{"compound": "double perovskite BaNdMn₂O₆", "method": "HSE06", "maximum spin magnetic moment on a single atom [μ_B]": 3.485}